First-principles data

| Compound | Symmetry | Theory | Total magnetic moment per atom [μ_B/atom] |
|---|---|---|---|
| AgSbSe₂ | #227 | r2SCAN+rVV10 | 0.00 |